Ta3MoCo2 in Fmm2, (010) surface, no spin; r²SCAN; surface energy 2.98 J/m2
Bi4 Ca1 O9 in P2/c, (110)-oriented surface; r²SCAN; surface energy 0.62 J/m2
S3 Sb4 in R-3m, (0001)-oriented surface; rev-vdW-DF2; surface energy 0.20 J/m2
luzonite-type In3GaAs4 in P-43m, (210)-oriented surface; r²SCAN; surface energy 0.80 J/m2
Pt1 Sb8 Te7 U8 in I4mm, (001)-oriented surface; r2SCAN+rVV10; surface energy 0.60 J/m2
HfRh3B in Pm-3m, (221) surface; r²SCAN; surface energy 2.41 J/m2
TiAlSi in Cmcm, (151) surface; r²SCAN; surface energy 1.65 J/m2
Y3Pt2Ga9 in Immm, (010) surface; r²SCAN; surface energy 1.18 J/m2
LaSiO3F in P-62c, (10-10) surface; r²SCAN; surface energy 0.94 J/m2
PbCu2CdSe3S in Cm, (20-1) surface; r²SCAN; surface energy 0.33 J/m2
Pd2 Pr1 Si2 in I4/mmm, (104)-oriented surface; r²SCAN; surface energy 1.40 J/m2
As3 Ca2 Pt7 Sc1 in I-4m2, (116)-oriented surface; r2SCAN+rVV10; surface energy 1.40 J/m2